Calculated properties

r²SCAN+D4 gives Cu substituting for Hg in HgSe (P42/mnm) (1 in 16) (remark: doubtful) a M_tot per cell of 0.500 Bohr magnetons and a maximum local spin moment of 0.140 Bohr magnetons.
DFT (r2SCAN) gives Al₄In₈P₆Sb₃As₃ (Cm, no. 8) a density of 4.669 g cm⁻³, an average nearest-neighbour interatomic distance of 2.514 Å, a cell parameter a of 42.10 Å, a unit-cell edge length b of 4.230 Å, a unit-cell edge length c of 7.308 Å and a lattice parameter β (conventional cell) of 99.92 degrees.
BEEF-vdW predicts that SnPdZr (P6₃/mmc, no. 194) has a density of states within about 0.2 eV of the Fermi energy of 0.708 states/eV per atom.
hybrid DFT (HSE06) predicts that Sc2Zn3Ge (Fmmm) has an E_f of -0.5 eV/atom.